Simulation summary

HfTi3N4 (P4/mmm), +0.5% biaxial strain in the (001) plane by PBE -> average volume per atom 10 Å3/atom
Y2La2N3F3 (Pm, #6) by PBE -> average volume per atom 17 Å3/atom